Calculations on Be on As's site in As2Se3 in C2/m (on the 4i site with 6 Se neighbours at a mean 2.68 Å, with the pure elements as reservoirs) with HSE (remark: not checked against measurements) yield a formation energy with Fermi level in mid gap of -1.13 eV, a most stable charge with Fermi level in mid gap of -1 e, a formation energy with Fermi level at valence band top (charge +1) of -1.04 eV and a formation energy with Fermi level at valence band top (charge -1) of -0.62 eV.